Simulation summary

A Ni atom (in C3NiO3; bonded to 3 C, and to 3 Al of the surface) of the adsorbed product of the step Ni(CO)4 → Ni(CO)3* + CO* on bare Al(111) (coverage 0.91 per nm²) was studied in RPBE ΔSCF on r2SCAN+rVV10 geometries (remark: not checked against measurements; the product may have lower forms; less sure for a transition metal in a compound), where its core-level Ni 2p3/2 binding-energy shift (relative to Ni bonded to 4 C in gaseous Ni(CO)4, after adding the adsorbate-free surface's work function) equals -2.80 eV.

Sn–O bond cleavage in Sn(OH)₃-OSn(OH)₃ (a cluster model of SnO₂) by H₂O₂ in aqueous solution with the reagent's O–O bond left intact (extra explicit H2O: 3, etchant: 1 mol/L, path: alternative to lowest found, mechanism: metal binds incoming group first) was studied in r2SCAN-D4/SMD//B3LYP-D4 (remark: this method missed its lab check; rough, as a constrained structure stands in for a saddle; the metal has fewer neighbors than in many solids, so may react far more easily than its film; the metal may hold too few waters; ωB97M-V's barriers on metals are below measured ones; forms with a further bridge, which can be much lower, were left out), where its Gibbs energy barrier at 25 °C (largest rise from the reactants or any minimum reached first) equals 45.4 kJ/mol.

An H atom (neighbours Zn at 1.53 Å (which has 3 O); nearest O at 2.81 and 2.86 Å) at an O vacancy holding two H (charge 0; as two H on metals; the missing O was bonded to 1 Ga and 3 Zn; nearest metals Ga at 1.8 Å, Zn at 2.1 Å, Zn at 2.2 Å, Zn at 3.1 Å and Zn at 3.2 Å) in amorphous Ga-Zn-O with Ga:Zn = 1:2 was studied in r2SCAN (remark: such values missed their lab check, which had only other elements; a learned potential made the glass; includes a lasting rearrangement of the glass), where its quadrupole coupling C_Q of ²H equals 0.071 MHz and its field-gradient asymmetry η equals 0.04.

Within rev-vdW-DF2, the reaction SiBr2CH3* → SiBrCH3* + Br* on W(110) (remark: further bonds break past the saddle) is found to have a magnitude of the transition state's imaginary frequency (rigid slab) of 22 cm-1, a net Bader charge on the adsorbate in the transition state of -0.46 e and a zero-point correction to the forward barrier of -0.01 eV.